Simulation summary

HISS run on O vacancy in amorphous In–Ga–Zn–O with a cation ratio In:Ga:Zn of 4:2:3, number of atoms: 168, sample index: 1, Fermi level: CBM, reference: ½O2 (remark: a learned potential made the glass; not checked against measurements) finished: formation energy at the most stable site in charge state 0 = 3.16 eV
DD-PBE0 run on interstitial hydrogen in amorphous gallium zinc oxide (Ga:Zn = 1:5), number of atoms: 150, sample index: 6, Fermi level: CBM, reference: ½H2 (remark: a learned potential made the glass; not checked against measurements) finished: ΔEf(q = -1) at the lowest-energy site, with q = -1 limited to the hydride = 0.22 eV
DD-PBE0 run on V_O defect in amorphous In-Zn oxide, In/Zn = 1/5, number of atoms: 150, sample index: 1, Fermi level: CBM, reference: ½O2 (remark: a learned potential made the glass; not checked against measurements; corrected for the glass's own relaxation) finished: formation energy at the most stable site in charge state +2 = 2.47 eV
DD-PBE0 run on O vacancy in amorphous In–Ga–Zn–O with a cation ratio In:Ga:Zn of 5:1:6, number of atoms: 162, sample index: 5, Fermi level: CBM, reference: ½O2 (remark: a learned potential made the glass; not checked against measurements) finished: formation energy at the most stable site in charge state +2 = 2.68 eV, formation energy at the most stable site in charge state 0 = 2.72 eV
DFT (r2SCAN) run on an O vacancy in amorphous In-Ga-Zn oxide (In:Ga:Zn = 1:1:2), 162-atom sample no. 1, Fermi level at the conduction band minimum, against ½O2 (remark: a learned potential made the glass; not checked against measurements) finished: formation energy at the most stable site in charge state 0 = 2.32 eV
hybrid DFT (HSE06) run on V_O defect in amorphous In-Zn oxide, In/Zn = 1/2, number of atoms: 156, sample index: 2, Fermi level: CBM, reference: ½O2 (remark: a learned potential made the glass; not checked against measurements; corrected for the glass's own relaxation) finished: formation energy at the most stable site in charge state +2 = 1.55 eV, formation energy at the most stable site in charge state 0 = 2.28 eV
hybrid DFT (HSE06) run on H interstitial in amorphous In-Ga-Zn-O (In:Ga:Zn = 1:3:2), number of atoms: 168, sample index: 4, Fermi level: CBM, reference: ½H2 (remark: a learned potential made the glass; not checked against measurements) finished: formation energy at the most stable site in charge state +1 = -0.73 eV, ΔEf(q = -1) at the lowest-energy site, with q = -1 limited to the hydride = 0.49 eV, energy of formation at the most favourable site as a hydroxyl group with two neighbouring trapped electrons (charge -1) = -0.29 eV
HSE06 (relaxed in HSE06) run on an O vacancy in amorphous In-Ga oxide (In:Ga = 1:5), 180-atom sample no. 5, Fermi level at the conduction band minimum, against ½O2 (remark: a learned potential made the glass; not checked against measurements; corrected for the glass's own relaxation) finished: formation energy at the most stable site in charge state +2 = 3.10 eV, formation energy at the most stable site in charge state 0 = 2.55 eV
hybrid DFT (HSE06) run on interstitial H in amorphous In-Ga-Zn oxide (In:Ga:Zn = 2:1:3), 162-atom sample no. 1, Fermi level at the conduction band minimum, against ½H2 (remark: a learned potential made the glass; not checked against measurements; includes a lasting rearrangement of the glass) finished: energy of formation at the most favourable site as a hydroxyl group with two neighbouring trapped electrons (charge -1) = 0.45 eV
DFT (r2SCAN) run on H interstitial in low-density amorphous InGaZnO4 (5.53 g/cm³), number of atoms: 168, sample index: 7, Fermi level: CBM, reference: ½H2 (remark: a learned potential made the glass; not checked against measurements; includes a lasting rearrangement of the glass) finished: energy of formation at the most favourable site as a hydroxyl group with two neighbouring trapped electrons (charge -1) = -0.28 eV
DD-PBE0 run on H interstitial in amorphous In-Ga-Zn-O (In:Ga:Zn = 5:1:3), number of atoms: 168, sample index: 4, Fermi level: CBM, reference: ½H2 (remark: a learned potential made the glass; not checked against measurements; includes a lasting rearrangement of the glass) finished: energy of formation at the most favourable site as a hydroxyl group with two neighbouring trapped electrons (charge -1) = 0.08 eV
HSE06 (relaxed in HSE06) run on interstitial hydrogen in amorphous gallium zinc oxide (Ga:Zn = 1:1), number of atoms: 162, sample index: 1, Fermi level: CBM, reference: ½H2 (remark: a learned potential made the glass; not checked against measurements; includes a lasting rearrangement of the glass) finished: energy of formation at the most favourable site as a hydroxyl group with two neighbouring trapped electrons (charge -1) = -0.06 eV
DD-PBE0 run on interstitial H in amorphous Ga2O3, 180-atom sample no. 4, Fermi level at the conduction band minimum, against ½H2 (remark: a learned potential made the glass; not checked against measurements) finished: formation energy at the most stable site in charge state +1 = 0.39 eV, ΔEf(q = -1) at the lowest-energy site, with q = -1 limited to the hydride = -0.72 eV
HISS run on H interstitial in amorphous In-Ga-Zn-O (In:Ga:Zn = 3:1:1), number of atoms: 168, sample index: 6, Fermi level: CBM, reference: ½H2 (remark: a learned potential made the glass; not checked against measurements) finished: formation energy at the most stable site in charge state +1 = -0.70 eV, ΔEf(q = -1) at the lowest-energy site, with q = -1 limited to the hydride = 0.71 eV, energy of formation at the most favourable site as a hydroxyl group with two neighbouring trapped electrons (charge -1) = -0.24 eV
DD-PBE0 run on O vacancy in amorphous In–Ga–Zn–O with a cation ratio In:Ga:Zn of 2:1:2, number of atoms: 161, sample index: 3, Fermi level: CBM, reference: ½O2 (remark: a learned potential made the glass; not checked against measurements) finished: formation energy at the most stable site in charge state +2 = 2.70 eV, formation energy at the most stable site in charge state 0 = 2.38 eV
HSE06 (relaxed in HSE06) run on interstitial H in amorphous In-Ga oxide (In:Ga = 1:2), 180-atom sample no. 4, Fermi level at the conduction band minimum, against ½H2 (remark: a learned potential made the glass; not checked against measurements) finished: formation energy at the most stable site in charge state +1 = -1.03 eV, ΔEf(q = -1) at the lowest-energy site, with q = -1 limited to the hydride = 0.52 eV
DFT (r2SCAN) run on H interstitial in amorphous In-Ga-Zn-O (In:Ga:Zn = 2:3:1), number of atoms: 174, sample index: 7, Fermi level: CBM, reference: ½H2 (remark: a learned potential made the glass; not checked against measurements) finished: formation energy at the most stable site in charge state +1 = -1.21 eV, ΔEf(q = -1) at the lowest-energy site, with q = -1 limited to the hydride = 0.69 eV, energy of formation at the most favourable site as a hydroxyl group with two neighbouring trapped electrons (charge -1) = 0.40 eV
hybrid DFT (HSE06) run on H interstitial in amorphous In-Ga-Zn-O (In:Ga:Zn = 2:2:1), number of atoms: 168, sample index: 8, Fermi level: CBM, reference: ½H2 (remark: a learned potential made the glass; not checked against measurements) finished: formation energy at the most stable site in charge state +1 = -0.90 eV, ΔEf(q = -1) at the lowest-energy site, with q = -1 limited to the hydride = 0.67 eV, energy of formation at the most favourable site as a hydroxyl group with two neighbouring trapped electrons (charge -1) = 0.30 eV
HSE06 (relaxed in HSE06) run on interstitial H in amorphous In2O3, 180-atom sample no. 1, Fermi level at the conduction band minimum, against ½H2 (remark: a learned potential made the glass; not checked against measurements) finished: formation energy at the most stable site in charge state +1 = -1.53 eV, ΔEf(q = -1) at the lowest-energy site, with q = -1 limited to the hydride = 1.32 eV
DFT (r2SCAN) run on O vacancy in amorphous In–Ga–Zn–O with a cation ratio In:Ga:Zn of 1:1:4, number of atoms: 156, sample index: 3, Fermi level: CBM, reference: ½O2 (remark: a learned potential made the glass; not checked against measurements) finished: formation energy at the most stable site in charge state +2 = 2.21 eV, formation energy at the most stable site in charge state 0 = 2.61 eV
HSE06 (relaxed in HSE06) run on V_O defect in amorphous In-Zn oxide, In/Zn = 2/1, number of atoms: 168, sample index: 1, Fermi level: CBM, reference: ½O2 (remark: a learned potential made the glass; not checked against measurements) finished: formation energy at the most stable site in charge state +2 = 1.39 eV, formation energy at the most stable site in charge state 0 = 2.10 eV
DD-PBE0 run on interstitial H in amorphous In-Ga-Zn oxide (In:Ga:Zn = 1:2:1), mean over samples, Fermi level at the conduction band minimum, against ½H2 (remark: a learned potential made the glass; not checked against measurements) finished: formation energy at the most stable site in charge state +1 = -0.44 eV, ΔEf(q = -1) at the lowest-energy site, with q = -1 limited to the hydride = -0.03 eV
DD-PBE0 run on interstitial hydrogen in amorphous gallium zinc oxide (Ga:Zn = 1:2), mean over samples, Fermi level at the conduction band minimum, against ½H2 (remark: a learned potential made the glass; not checked against measurements) finished: formation energy at the most stable site in charge state +1 = -0.26 eV, ΔEf(q = -1) at the lowest-energy site, with q = -1 limited to the hydride = -0.41 eV
HISS run on H interstitial in amorphous In-Ga-Zn-O (In:Ga:Zn = 4:1:1), number of atoms: 174, sample index: 2, Fermi level: CBM, reference: ½H2 (remark: a learned potential made the glass; not checked against measurements) finished: formation energy at the most stable site in charge state +1 = -0.98 eV, ΔEf(q = -1) at the lowest-energy site, with q = -1 limited to the hydride = 0.40 eV